Simulation summary

## chalcopyrite MgSiAs2 (I-42d), +1.8% shear strain between [001] and [100]
r2SCAN results
strain energy E<sub>s</sub>: 1.124 meV per atom
stress in shear: 0.856 GPa

## 6H-SiC (P6<sub>3</sub>mc), biaxially strained by +1% in the (10-10) plane, cell otherwise fixed
Tersoff (force field) results
strain energy E<sub>s</sub>: 3.677 meV per atom
average of the two in-plane principal stresses (tension taken as positive): 5.718 GPa

## Be2CdZn2S5 (R3m), +1% biaxial strain in the (11-20) plane
r2SCAN results
strain energy E<sub>s</sub>: 1.798 meV per atom
average of the two in-plane principal stresses (tension taken as positive): 1.541 GPa

## SnSi<sub>3</sub> (tin silicide) (R-3m), ε<sub>biax</sub> = +3% in the (0001) plane
CHGNet 0.3.0 (machine-learned potential) results
strain energy E<sub>s</sub>: 8.406 meV per atom
average of the two in-plane principal stresses (tension taken as positive): 2.157 GPa

## Ba<sub>2</sub>Zn<sub>2</sub>AsSbF<sub>2</sub> (P4mm), uniaxially strained by -1.5% along [100]
PET-MAD-S 1.6 (machine-learned potential) results
strain energy E<sub>s</sub>: 1.281 meV per atom
σ (uniaxial, tension positive): -1.206 GPa

## AlB<sub>7</sub>N<sub>8</sub> (P3m1), ε<sub>biax</sub> = +1% in the (0001) plane
GFN1-xTB (tight binding) results
strain energy E<sub>s</sub>: 3.329 meV per atom
average of the two in-plane principal stresses (tension taken as positive): 7.995 GPa

## β-cristobalite SiO<sub>2</sub> (I-42d), ε<sub>biax</sub> = +1.5% in the (110) plane
MACE-MPA-0 (machine-learned potential) results
strain energy E<sub>s</sub>: 1.880 meV per atom
average of the two in-plane principal stresses (tension taken as positive): 1.286 GPa

## MgMnNi4Au2N2 (I4/mmm), -3% biaxial strain in the (100) plane, other dimensions held
HSE03 results
remark: not the ground state; doubtful
strain energy E<sub>s</sub>: 27.16 meV per atom
average of the two in-plane principal stresses (tension taken as positive): -13.01 GPa